## ZrF₄/α-cristobalite SiO₂(101), single-silanol density 4.9 nm⁻², undissociated, 0.61 molecules/nm²
r2SCAN+rVV10 results
length of the shortest adsorbate-to-surface Zr-O bond: 2.40 Å
O-H(surf)···F hydrogen bond length (shortest, H···F): 1.68 Å
largest change in Zr-F bond length on adsorption: 0.082 Å

## Zr(NEtMe)4 adsorbed on Mo(110), with half a layer of O in threefold hollows (2×1), undissociated, 0.55 molecules/nm²
rev-vdW-DF2 results
remark: at best metastable, as a reacted form is lower in r2SCAN+rVV10
length of the shortest adsorbate-to-surface Zr-O bond: 2.30 Å

## Zr(NEtMe)4 adsorbed on Si(100)-(2×1), with one OH and one H on each dimer, and every OH on the same side of the row, coverage 0.42 per nm², intact
r2SCAN+rVV10 results
remark: at best metastable, as a reacted form is lower in r2SCAN+rVV10
length of the shortest adsorbate-to-surface Zr-O bond: 2.57 Å
O-H(surf)···N hydrogen bond length (shortest, H···N): 1.70 Å
largest change in Zr-N bond length on adsorption: 0.090 Å
largest change in C-N bond length on adsorption: 0.016 Å

## Zr(NMe2)4 adsorbed on bare anatase TiO2(101), undissociated, 0.52 molecules/nm²
r2SCAN+rVV10 results
remark: partly dissociated, with a bond stretched by over 18%
length of the shortest adsorbate-to-surface Zr-O bond: 2.10 Å
length of the shortest adsorbate-to-surface N-Ti bond: 2.10 Å
largest change in Zr-N bond length on adsorption: 0.374 Å
largest change in C-N bond length on adsorption: 0.035 Å
largest change in C-H bond length on adsorption: -0.014 Å

## Zr(NMe2)4 adsorbed on bare amorphous InGaZnO4, undissociated, 0.86 molecules/nm²
r2SCAN+rVV10 results
remark: partly dissociated, with a bond stretched by over 18%; one small patch, and a learned potential made the glass
length of the shortest adsorbate-to-surface Zr-O bond: 2.04 Å
length of the shortest adsorbate-to-surface N-In bond: 2.20 Å
length of the shortest adsorbate-to-surface N-Zn bond: 2.05 Å
length of the shortest adsorbate-to-surface N-Ga bond: 2.04 Å
largest change in Zr-N bond length on adsorption: 0.388 Å
largest change in C-N bond length on adsorption: 0.037 Å

## Zr(NMe2)4 adsorbed on hydroxylated wurtzite ZnO(10-10), with 3.0 terminal OH, 3.0 bridging OH and 3.0 H2O per nm², undissociated, 0.75 molecules/nm²
r2SCAN+rVV10 results
remark: the gap nearly closes, so it's sensitive to the cell and method; at best metastable, as a reacted form is lower in r2SCAN+rVV10; a bond of the surface opens
length of the shortest adsorbate-to-surface Zr-O bond: 2.30 Å
O-H(surf)···N hydrogen bond length (shortest, H···N): 1.85 Å
largest change in Zr-N bond length on adsorption: 0.085 Å
largest change in C-N bond length on adsorption: 0.014 Å
largest change in C-H bond length on adsorption: 0.011 Å

## Zr(NMe2)4 adsorbed on hydroxylated hexagonal La2O3(0001), with 10.0 OH per nm², undissociated, 0.83 molecules/nm²
r2SCAN+rVV10 results
remark: one of several forms of this termination; the surface is metastable, as it has a lower form
length of the shortest adsorbate-to-surface Zr-O bond: 2.21 Å
O-H(surf)···N hydrogen bond length (shortest, H···N): 1.80 Å
largest change in Zr-N bond length on adsorption: 0.218 Å
largest change in C-N bond length on adsorption: -0.016 Å
largest change in C-H bond length on adsorption: 0.013 Å